DFT results

formula, symmetry, system, theory, remark, electron affinity (EA) [eV], experiment
thortveitite-type Mn2P2O7(11-1) slab, -, "a half layer of O termination above a half layer of O and P, from the bulk band edges", r2SCAN+U, -, 3.41, -
Ga4CdP4S(01-120) slab, R3m, "S termination above CdGa4P4, from the bulk band edges", HSE06, -, 3.51, -
SrMn2As2, I4/mmm, "(103) surface, ending in Mn over As, from the bulk band edges", HSE06, -, 2.99, -
NaCdSb, Pnma, "(100) surface, ending in Na over Cd, from the bulk band edges", r2SCAN+rVV10, -, 2.53, -
IrYF7(100) slab, P2_1/c, "F termination above F, from the bulk band edges", r²SCAN, -, 7.32, -
tetragonal double perovskite WCdSr2O6(001) slab, -, "O termination above 2 Sr, from the bulk band edges", HSE06, -, 0.59, -
C2H10CdCl4N2, P21/c, "(010) surface, ending in HCl over H, from the bulk band edges", HSE06, -, 2.80, -
LaAs2(10-2) slab, P2_1/c, "As termination above LaAs, from the bulk band edges", r2SCAN+rVV10, -, 4.18, -
CuHo3SiS7(10-10) slab, P6_3, "S termination above S and Ho, from the bulk band edges", r²SCAN, 4f levels left out, 3.76, -
Ag2AlBSe4, I-4, "(102) surface, ending in Se over Ag2AlBSe, from the bulk band edges", r²SCAN, -, 3.98, -
RuNiHf2Sb2(001) slab, I-42d, "NiRu termination above Hf2Sb2, from the bulk band edges", HSE06, -, 3.41, -
SrZrP2O8(010) slab, P-1, "Sr termination above O, from the bulk band edges", HSE06, -, 0.14, -
Cd3SiO5(100) slab, P4/nmm, "a half layer of Cd termination above O, from the bulk band edges", HSE06, -, 4.00, -
VCrCa2O7(010) slab, Cm, "Ca termination above 2 O, from the bulk band edges", HSE06, -, 3.00, -
W2O2(PO4)(P2O7), P-1, "(01-1) surface, ending in O over O (out of 3 O), WOP, O, 2 O (out of 3 O) and O, from the bulk band edges", HSE06, -, 7.10, -
ZnTe, P6422, "(10-11) surface, ending in half a plane of Zn over Zn and Te, from the bulk band edges", HSE06, -, 3.95, ZnTe (F-43m): electron affinity 3.5 eV (approximate value)
V2Ba2O7(001) slab, P-1, "O termination above O and BaO2, from the bulk band edges", r²SCAN, -, 2.26, -
NbRb2F6(10-10) slab, P-3m1, "RbF termination above 2 F, from the bulk band edges", r²SCAN, -, 1.51, -
CdMg3Te4(100) slab, P-4m2, "MgCdTe2 termination above Mg2Te2, from the bulk band edges", r2SCAN+rVV10, -, 3.55, -
ZrP2S7(101) slab, Fddd, "S termination above S, from the bulk band edges", HSE06, -, 4.30, -
RuYO4(10-1) slab, P2_1/c, "Y termination above RuO, from the bulk band edges", r²SCAN, -, 4.52, -
ZnBaF4(100) slab, Cmc2_1, "ZnBaF4 termination above ZnBaF4, from the bulk band edges", HSE06, -, 0.66, -
Hg3MgTe4(100) slab, Pmn2_1, "MgHgTe2 termination above Hg2Te2, from the bulk band edges", r2SCAN+rVV10, -, 4.74, -
Li2Nb4O11, C2/m, "(40-1) surface, ending in O over Li (out of LiO), half a plane of Nb, 2 O, O (out of LiO) and Nb, from the bulk band edges", HSE06, -, 4.14, -